{"formula": "InGaZnO4 (amorphous, low density, 5.53 g/cm³)", "case": "In atom (neighbours O at 2.07, 2.12, 2.16, 2.51 and 2.55 Å; nearest metal In at 3.14 Å; 2.01 Å from the defect) with the most spin in its sphere at an O vacancy (charge +1; the missing O was bonded to 3 In; nearest metals In at 1.9 Å, In at 2.0 Å, In at 2.6 Å, Ga at 2.9 Å and In at 3.1 Å)", "xc": "r²SCAN", "remark": "a learned potential made the glass; this form is never the stable one in HSE06", "net s spin on the atom (in its PAW sphere) [electrons]": 0.078, "net p spin on the atom (in its PAW sphere) [electrons]": 0.065, "net d spin on the atom (in its PAW sphere) [electrons]": 0.005}
{"formula": "amorphous 1:3:2 indium-gallium-zinc oxide", "case": "Ga atom (neighbours O at 1.82, 1.84, 1.87 and 1.89 Å; nearest metal Zn at 2.96 Å; 6.97 Å from the defect) at an O vacancy (charge +1; the missing O was bonded to 2 Ga and 1 Zn; nearest metals Zn at 2.0 Å, Ga at 2.3 Å, Ga at 2.4 Å, Ga at 3.0 Å and In at 3.4 Å)", "xc": "LAK on r2SCAN geometries", "remark": "a learned potential made the glass; this form is never the stable one in HSE06", "net s spin on the atom (in its PAW sphere) [electrons]": 0.002, "net p spin on the atom (in its PAW sphere) [electrons]": 0.001, "net d spin on the atom (in its PAW sphere) [electrons]": 0.001}
{"formula": "amorphous InGaO_x (In/Ga = 1/1)", "case": "In atom (neighbours O at 2.07, 2.13, 2.14 and 2.26 Å; nearest metal Ga at 2.93 Å; 1.91 Å from the defect) at an O vacancy (charge +1; the missing O was bonded to 2 In and 1 Ga; nearest metals Ga at 1.7 Å, In at 1.9 Å, In at 2.7 Å, Ga at 3.1 Å and Ga at 3.3 Å)", "xc": "r²SCAN", "remark": "a learned potential made the glass; this form is never the stable one in HSE06", "net s spin on the atom (in its PAW sphere) [electrons]": 0.053, "net p spin on the atom (in its PAW sphere) [electrons]": 0.052, "net d spin on the atom (in its PAW sphere) [electrons]": 0.013}
{"formula": "amorphous InZnO_x (In/Zn = 2/1)", "case": "H atom (neighbours Zn at 1.72 Å (which has 4 O), In at 2.30 Å (6 O); nearest O at 2.40 and 2.52 Å) with the most spin in its sphere at interstitial H (charge 0; as H on metal; nearest metals Zn at 1.7 Å, In at 2.3 Å, Zn at 2.4 Å, Zn at 2.6 Å and In at 3.2 Å)", "xc": "HSE06 on r2SCAN geometries", "remark": "a learned potential made the glass; the structure isn't a minimum in HSE06; this form is never the stable one in HSE06", "net s spin on the atom (in its PAW sphere) [electrons]": 0.240}
{"formula": "amorphous GaZnO_x (Ga/Zn = 1/1)", "case": "Zn atom (neighbours O at 1.85 and 2.04 Å; nearest metal Ga at 2.76 Å; 2.39 Å from the defect) with the most spin in its sphere at an O vacancy holding one H (charge 0; as H on metal; the missing O was bonded to 2 Ga and 1 Zn; nearest metals Ga at 1.8 Å, Ga at 2.0 Å, Zn at 2.4 Å, Ga at 3.6 Å and Ga at 3.7 Å)", "xc": "LAK on r2SCAN geometries", "remark": "a learned potential made the glass; this form is never the stable one in HSE06", "net s spin on the atom (in its PAW sphere) [electrons]": 0.154, "net p spin on the atom (in its PAW sphere) [electrons]": 0.082, "net d spin on the atom (in its PAW sphere) [electrons]": -0.007}
{"formula": "amorphous 1:3:6 indium-gallium-zinc oxide", "case": "In atom (neighbours O at 2.03, 2.11, 2.14, 2.19 and 2.41 Å; nearest metal Ga at 3.18 Å; 4.86 Å from the defect) at an O vacancy (charge +1; the missing O was bonded to 2 Ga and 2 Zn; nearest metals Ga at 1.8 Å, Zn at 2.2 Å, Zn at 2.4 Å, Ga at 3.0 Å and Zn at 3.1 Å)", "xc": "HSE06 on r2SCAN geometries", "remark": "a learned potential made the glass; it may ionize in a larger cell; this form is never the stable one in HSE06", "net s spin on the atom (in its PAW sphere) [electrons]": 0.006, "net p spin on the atom (in its PAW sphere) [electrons]": 0.002, "net d spin on the atom (in its PAW sphere) [electrons]": 0.000}
{"formula": "amorphous In-Ga-Zn oxide (In:Ga:Zn = 5:1:6)", "case": "Zn atom (neighbours O at 1.96, 1.97, 2.14, 2.14 and 2.15 Å; nearest metal Zn at 2.85 Å; 4.08 Å from the defect) at interstitial H (charge 0; as H on metal; nearest metals Zn at 1.7 Å, Zn at 1.7 Å, In at 3.0 Å, Ga at 3.3 Å and Zn at 3.7 Å)", "xc": "LAK on r2SCAN geometries", "remark": "a learned potential made the glass; the structure isn't a minimum in HSE06; this form is never the stable one in HSE06", "net s spin on the atom (in its PAW sphere) [electrons]": -0.003, "net p spin on the atom (in its PAW sphere) [electrons]": -0.001, "net d spin on the atom (in its PAW sphere) [electrons]": 0.018}
{"formula": "amorphous GaZnO_x (Ga/Zn = 5/1)", "case": "Ga atom (neighbours O at 1.82, 1.83, 1.86 and 1.88 Å; H at 2.19 Å; nearest metal Ga at 3.01 Å; 2.19 Å from the defect) at interstitial H (charge 0; as H on metal; nearest metals Zn at 1.9 Å, Ga at 1.9 Å, Ga at 2.2 Å, Ga at 2.9 Å and Zn at 2.9 Å)", "xc": "r²SCAN", "remark": "a learned potential made the glass; this form is never the stable one in HSE06", "net s spin on the atom (in its PAW sphere) [electrons]": -0.003, "net p spin on the atom (in its PAW sphere) [electrons]": -0.006, "net d spin on the atom (in its PAW sphere) [electrons]": 0.000}
{"formula": "amorphous Ga2O3 (a-Ga2O3)", "case": "Ga atom (neighbours O at 1.85, 1.85, 1.92, 1.93 and 2.14 Å; nearest metal Ga at 2.93 Å; 4.98 Å from the defect) at an O vacancy holding one H (charge 0; as H on metal; the missing O was bonded to 3 Ga; nearest metals Ga at 1.7 Å, Ga at 1.8 Å, Ga at 1.9 Å, Ga at 3.3 Å and Ga at 3.3 Å)", "xc": "HSE06 on r2SCAN geometries", "remark": "a learned potential made the glass; this form is never the stable one in HSE06", "net s spin on the atom (in its PAW sphere) [electrons]": 0.003, "net p spin on the atom (in its PAW sphere) [electrons]": 0.002, "net d spin on the atom (in its PAW sphere) [electrons]": 0.001}
{"formula": "amorphous InGaO_x (In/Ga = 1/5)", "case": "Ga atom (neighbours O at 1.81, 1.86, 1.88 and 1.89 Å; nearest metal Ga at 3.04 Å; 4.7 Å from the defect) at an O vacancy (charge +1; the missing O was bonded to 3 Ga; nearest metals Ga at 1.5 Å, Ga at 2.4 Å, Ga at 2.7 Å, Ga at 2.8 Å and Ga at 3.1 Å)", "xc": "LAK on r2SCAN geometries", "remark": "a learned potential made the glass; it may ionize in a larger cell; this form is never the stable one in HSE06", "net s spin on the atom (in its PAW sphere) [electrons]": 0.010, "net p spin on the atom (in its PAW sphere) [electrons]": 0.006, "net d spin on the atom (in its PAW sphere) [electrons]": 0.000}
{"formula": "amorphous GaZnO_x (Ga/Zn = 1/2)", "case": "Ga atom (neighbours O at 1.78, 1.86 and 1.87 Å; nearest metal Ga at 2.88 Å; 1.71 Å from the defect) with the most spin in its sphere at an O vacancy (charge +1; the missing O was bonded to 2 Ga and 1 Zn; nearest metals Ga at 1.7 Å, Ga at 1.7 Å, Zn at 2.2 Å, Zn at 2.7 Å and Zn at 3.6 Å)", "xc": "LAK on r2SCAN geometries", "remark": "a learned potential made the glass; this form is never the stable one in HSE06", "net s spin on the atom (in its PAW sphere) [electrons]": 0.045, "net p spin on the atom (in its PAW sphere) [electrons]": 0.081, "net d spin on the atom (in its PAW sphere) [electrons]": 0.012}
{"formula": "amorphous In-Zn oxide (In:Zn = 1:1)", "case": "O atom (neighbours Zn at 1.96 Å (which has 4 O), Zn at 2.08 Å (4 O), In at 2.19 Å (6 O), In at 2.30 Å (4 O); 3.78 Å from the defect) at an O vacancy (charge +1; the missing O was bonded to 1 In and 2 Zn; nearest metals Zn at 1.8 Å, In at 2.0 Å, Zn at 2.3 Å, Zn at 3.4 Å and Zn at 3.5 Å)", "xc": "r²SCAN", "remark": "a learned potential made the glass; this form is never the stable one in HSE06", "net s spin on the atom (in its PAW sphere) [electrons]": 0.004, "net p spin on the atom (in its PAW sphere) [electrons]": 0.052}
{"formula": "amorphous 1:4:1 indium-gallium-zinc oxide", "case": "O atom (neighbours Ga at 1.90 Å (which has 4 O), Ga at 1.91 Å (4 O), In at 2.25 Å (4 O), Zn at 2.48 Å (5 O); 3.08 Å from the defect) at an O vacancy (charge +1; the missing O was bonded to 1 In and 1 Ga; nearest metals Ga at 1.9 Å, In at 1.9 Å, Ga at 2.7 Å, Zn at 3.0 Å and Ga at 3.6 Å)", "xc": "HSE06 on r2SCAN geometries", "remark": "a learned potential made the glass; this form is never the stable one in HSE06", "net s spin on the atom (in its PAW sphere) [electrons]": 0.008, "net p spin on the atom (in its PAW sphere) [electrons]": 0.066}